Computed values

amorphous Zn2SiO4, reaction Si-O + H2 → Si-H + H-O of one molecule with one Si-O bond, at one 1.65 Å bond picked for a low product, with the attacked Si bonded to 4 O, and the leaving O to 1 Si and 2 Zn at angles of 91° and 111° to the bond, in the product
functional: r2SCAN+rVV10
remark: a learned potential made the glass; other bonds change too; reducing the cations instead may be far more favourable
Si–O distance for the scissile bond (attacked to departing atom): 3.15 Å
Si(attacked)–H(attacking, from the molecule) distance: 1.46 Å
distance between the attacking H of the molecule and the transferred H: 2.09 Å
leaving O–transferred H separation: 0.98 Å

non-crystalline In-Zn oxide of metal composition In:Zn = 2:1, Zn atom (bonded to 4 O; 3.74 Å from the defect) at an O vacancy holding one H (charge +1; as H on metal; the missing O was bonded to 3 In and 1 Zn; nearest metals In at 2.1 Å, Zn at 2.4 Å, In at 2.6 Å, In at 2.7 Å and In at 3.0 Å)
functional: LAK on r2SCAN geometries
remark: such values missed their lab check; a learned potential made the glass; includes a lasting rearrangement of the glass
⁶⁷Zn quadrupolar coupling constant C_Q: 24.4 MHz

dissociation of aqueous [Zr(C3H2O4)2(H2O)4] into [Zr(C3H2O4)2(OH)(H2O)2]⁻, H⁺ and H2O, ligand, in any protonation state: malonate
functional: r2SCAN-D4/SMD//B3LYP-D4 with 12 explicit outer waters
remark: the same calculation in ωB97M-V/SMD missed its lab check; the method's mean absolute error on like measurements is 2.6 log units
acid dissociation exponent at 25 °C: 0.8

hexagonal titanium (P6_3/mmc), interstitial Cl (Cl_{i}), most stable position, Cl coordination: 6 Ti, Cl source: Cl2(g)
functional: r²SCAN
remark: not checked against measurements
heat of solution without zero-point correction: -0.68 eV
E_sol (with ZPE): -0.63 eV

reaction AlI* → Al* + I* on Al/Co-terminated CoAl(110) precovered with 5.5 P per nm², in-plane cell area 0.91 nm²
functional: r2SCAN+rVV10//rev-vdW-DF2
remark: the same calculation in rev-vdW-DF2 missed its lab check on clean surfaces' barriers; the slab's lower magnetic state isn't used
saddle-point energy with respect to the gaseous reactant: -2.26 eV

amorphous HfO2, OH-terminated at 6.7 per nm², one impact of a neutral 25 eV Ar atom, normal incidence, impact parameters 1.81 Å to H (0.8 Å deep) and 1.95 Å to O (1.2 Å deep), slab at 0 K, depth measured from the topmost host atom, positive inward
functional: r2SCAN molecular dynamics
remark: the total energy wasn't well conserved; one trajectory, not a mean; a learned potential made the glass
E_kin of the projectile at 1.2 fs: 25.01 eV
E_kin of the projectile at 7.1 fs: 24.94 eV
E_kin of the projectile at 13 fs: 24.49 eV
E_kin of the projectile at 19 fs: 23.47 eV
E_kin of the projectile at 25.1 fs: 22.74 eV
E_kin of the projectile at 31.2 fs: 21.68 eV

β-Si3N4(0001) with 6.0 surface NH2 and 6.0 surface NH species per square nanometre, reaction N-H* + HfI4 → N-HfI3* + HI (first ligand exchange), A = 1.50 nm² per surface cell
functional: HSE06-D3(BJ)//r2SCAN+rVV10
remark: not checked against measurements
E_ads before reaction (negative = bound): -1.68 eV

gas-phase reaction RuCp2 + SiCl(OSiH3)3 → RuCpCl + Si(OSiH3)3(cyclo[CHCHCHCHCH]), second reactant: a molecular model of a chloride; surface modeled: silica
functional: transition-state theory with Eckart tunneling on ωB97M-V//ωB97X-D3(BJ)
remark: not checked against measurements
log10 P_rxn (per collision, T = 100 °C, high-pressure limit): -38.2
log10 P_rxn (per collision, T = 200 °C, high-pressure limit): -31.5
log10 P_rxn (per collision, T = 300 °C, high-pressure limit): -27.1
log10 P_rxn (per collision, T = 400 °C, high-pressure limit): -24.0

NF3/GaN(0001) with NH2 and NH3 on the top-layer Ga atoms in a 3:1 ratio, undissociated, 0.95 molecules/nm²
functional: r2SCAN+rVV10
remark: not checked against measurements; the slab has an unscreened polarization field
E_slab+ads − E_slab − E_ads,free: -0.20 eV

the reaction Mo(C6H6)2* → Mo(C6H6)* + C6H6* on Mo(321)
functional: harmonic transition-state theory on rev-vdW-DF2
remark: this method missed its lab check on barriers; close to its periodic image, so may depend on the cell's size; the barrier may be too low, as DFT didn't follow the whole path; DFT didn't follow the whole path; an earlier saddle may be higher
log10 of the reactive sticking coefficient at 300 °C: 0.0

cubic zinc telluride (F-43m), H interstitial at the perfect screw (0°) dislocation, Burgers vector 1/2⟨110⟩, line along ⟨110⟩, lowest-energy core found, one defect per 17.3 Å of dislocation line
functional: dielectric-dependent r2SCAN hybrid on r2SCAN geometries
remark: the same calculation in r2SCAN missed its lab check in Si
dislocation binding energy with the Fermi level at the middle of the band gap, positive if attractive, defect charge +1 in the bulk and -1 at the dislocation core: 1.69 eV

Al(C2H5)3* + ZrCl4* → Al(C2H5)3Cl* + ZrCl3* on the Al-terminated D023 ZrAl3(110) surface
functional: r2SCAN+rVV10//rev-vdW-DF2
remark: this method puts whole depositions too far uphill
ΔE of reaction with adsorbates at infinite separation: 1.13 eV

non-crystalline In-Ga oxide of metal composition In:Ga = 3:1, O atom (bonded to 4 In at 2.14 to 2.45 Å), melt-quench model no. 7, without defects
functional: r2SCAN with semicore states
remark: such values missed their lab check; a learned potential made the glass
¹⁷O quadrupole coupling C_Q (eQV_zz/h): -3.94 MHz

free-standing monolayer 1H-MoS2 with a vacancy of one Mo and three of its S neighbours (cut from the upper face), sheet supercell with 77 atoms
functional: HSE06-D3(BJ) on r2SCAN+rVV10 geometries
remark: the defect has reconstructed, with an atom moved to another site
theoretical gap between the filled and empty levels at Γ: 1.43 eV

In vacancy near the amorphous HfO2/amorphous In2O3 interface, distance from interface 1 into the amorphous In2O3: 3.0 Å
functional: HISS
remark: one site in one model; one charge is only metastable; the glass itself may hold the carrier; includes a wider rearrangement of the stack; the same calculation in HSE06 missed its lab check
ε(-1/-2) − E_VBM, a-In2O3: 3.12 eV

amorphous 2:1:3 indium-gallium-zinc oxide, In atom (bonded to 5 O at 2.10 to 2.28 Å), melt-quench model no. 4, without defects
functional: LAK on r2SCAN geometries
remark: such values missed their lab check, which had only other elements; a learned potential made the glass
C_Q(¹¹⁵In): 250 MHz